Computed values

When the point defect Cl_O in cubic Y2O3 (charge 0, spin 1/2, about C1 symmetry, nucleus: Y with 6 O at 2.23 to 2.37 Å, 3.54 Å from the atom with the most spin) is calculated with r2SCAN on HSE06 geometries, the local spin population from Voronoi analysis is 0.137 electrons.
We ran HSE06 on r2SCAN geometries on an In atom (bonded to 5 O; 3.74 Å from the defect) at interstitial H (charge +1; as a hydroxyl; nearest metals Zn at 2.2 Å, Zn at 2.4 Å, Zn at 2.4 Å, Zn at 2.5 Å and Zn at 3.2 Å) in amorphous In-Ga-Zn oxide (In:Ga:Zn = 2:1:3) (remark: such values missed their lab check, which had only other elements; a learned potential made the glass; includes a lasting rearrangement of the glass) and found that its C_Q (e²qQ/h) of ¹¹⁵In is 225 MHz.
When the point defect In_i in RhSi (Pnma, no. 62) is calculated with PBEsol on r2SCAN geometries (remark: not checked against measurements; it pushes an atom of Si off its site), the solution energy of In relative to bulk In is 3.85 eV.
When a C atom (bonded to O and 2 C; one of 2 alike) of intact adsorbed acetylacetone (enol) on pristine GaAs (110) facet (adsorbed at a surface density of 0.74 × 10¹⁴ per cm²) is calculated with PBEsol ΔSCF on r2SCAN+rVV10 geometries (remark: not checked against measurements; less sure, as electrons probably drifted into a level that the hole pulls down), the carbon 1s core-level binding-energy shift relative to C bonded to O and 2 C in gaseous Hacac, C-O 1.25 Å, C-C 1.43 to 1.50 Å is -1.13 eV.
When As on Si's site near the interface of pseudomorphic Si0.75Ge0.25 on Si(001) (2.1 Å into the Si0.75Ge0.25 from interface 1, at a site bonded to 4 Si, Fermi level at the VBM of Si0.75Ge0.25, against grey As and Si) is calculated with HISS (remark: one site in one model; not checked against measurements), the formation energy for a defect charge of +1 is -0.47 eV.
When H2 dissociation (H2* → 2 H*) on Ir(211) with 1.8 preadsorbed CH2CHCH2 per nm² (lateral cell area: 1.09 nm²) is calculated with harmonic transition-state theory on optB88-vdW//rev-vdW-DF2 (remark: the same calculation in rev-vdW-DF2 missed its lab check on clean surfaces' barriers; the saddle is mainly another motion than the bond's breaking), the log10 k_b (s⁻¹ per site, unit coverages) at 300 °C is 0.6 and the log10 of the reactive uptake coefficient at 300 °C, excluding site blocking by the layer is -2.2.
We ran RPBE//rev-vdW-DF2 on the elementary step HCHO* → HCO* + H* on the Rh(111) surface precovered by 2.5 Me-amd nm⁻² (1.57 nm² cell, Me-amd: N,N'-dimethylacetamidinate) (remark: any barrier to entering the layer is left out) and found that its transition-state energy referenced to the vapour-phase reactant is -0.09 eV.
When a nearest-neighbor Ge_Zr–Si_Zr pair in m-ZrO2 (charge +1, spin 1/2, about C1 symmetry, nucleus: Zr with 7 O at 2.00 to 2.44 Å, 2.12 Å from the atom with the most spin) is calculated with r2SCAN on HSE06 geometries, the ⁹¹Zr quadrupole coupling constant C_Q is 40.8 MHz and the local spin population from Voronoi analysis is -0.014 electrons.
When diffusion of the pair of substitutional Mn and a vacancy on Ni sites along the (110) twin boundary in MnP-type NiSi is calculated with RPBE (remark: not checked against measurements), the E_m along [001] is 1.79 eV, the E_m along [1-10] is 1.79 eV, the minimum migration barrier over directions, relative to the bulk value is -0.44 eV and the migration barrier in the easiest direction minus the bulk's, plus the segregation energy is -0.91 eV.
We ran r2SCAN+rVV10//rev-vdW-DF2 on dmap release from surface-bound Al(C2H5)(dmap) on Al-terminated Ni2Al3(10-11), with both fragments remaining adsorbed (dmap: 1-dimethylamino-2-propoxide) (remark: the same calculation in rev-vdW-DF2 missed its lab check; DFT didn't follow the whole path) and found that its reaction barrier measured from the adsorbed reactant is 0.93 eV.
When W on Hf's site next to Zr on Hf's site in monoclinic HfO2 (P21/c) (charge +1, spin 1/2, about C1 symmetry, nucleus: Hf with 7 O at 2.03 to 2.24 Å, 3.3 Å from the atom with the most spin) is calculated with DD-PBE0 on HSE06 geometries, the local spin population from Voronoi analysis is 0.001 electrons.
When Si2N2O (Cmc21, no. 36) (sinoite structure (lattice parameters c < b < a), tension along [100] under uniaxial stress) is calculated with RPBE, the σ_true (tension, ε = 1%) is 2.76 GPa, the σ_true (tension, ε = 2.5%) is 6.93 GPa, the σ_true (tension, ε = 5%) is 13.8 GPa, the σ_true (tension, ε = 7.5%) is 20.7 GPa, the σ_true (tension, ε = 10%) is 27.3 GPa and the σ_true (tension, ε = 12.5%) is 33.6 GPa.
We ran r2SCAN+rVV10 on atomic N adsorbed on bare Ge(111), with adatoms and rest atoms (2×2) (coverage 0.60 per nm²) (remark: this method missed its lab check; a bond of the surface opens) and found that its adsorbate binding energy E_b (more negative = stronger binding) is -3.64 eV and its adsorption energy with respect to 1/2 N2(g) is 1.16 eV.
We ran rev-vdW-DF2 on the reaction Mo(acac)3* → Mo(acac)2* + acac* on Mo(110) predosed with 8.0 CO per nm² (1.75 nm² cell, acac: acetylacetonate) (remark: this method missed its lab check on clean surfaces' barriers; a lower path may have been missed; any barrier to entering the layer is left out) and found that its transition-state energy referenced to the vapour-phase reactant is -2.72 eV.
We ran TASK on r2SCAN geometries on 4H-SiC:Te (P63mc, 0.781% of C sites, [Te] = 3.8×10²⁰ cm⁻³) (supercell with periodic neutral dopants, hexagonal site, 4 nearest-neighbour Si, lattice vectors of the undoped host (r2SCAN), site symmetry m, scalar-relativistic (no SOC)) (remark: not checked against measurements; another form is close in energy, and other methods may prefer it; other states lie between the host-like edges) and found that its calculated Δ(E_C − E_V) on doping for the host-like band edges is 0.013 eV.
When gaseous SbH2Me (name: dihydrido(methyl)antimony) is calculated with G0W0@ωB97X-D3(BJ)//ωB97X-D3(BJ) (remark: not checked against measurements), the negative of the energy of occupied level 2 relative to vacuum, counted from the highest, degenerate levels grouped is 11.4 eV, the negative of the energy of occupied level 3 relative to vacuum, counted from the highest, degenerate levels grouped is 11.9 eV, the negative of the energy of occupied level 4 relative to vacuum, counted from the highest, degenerate levels grouped is 14.5 eV, the negative of the energy of occupied level 5 relative to vacuum, counted from the highest, degenerate levels grouped is 17.9 eV and the negative of the energy of occupied level 6 relative to vacuum, counted from the highest, degenerate levels grouped is 22.6 eV.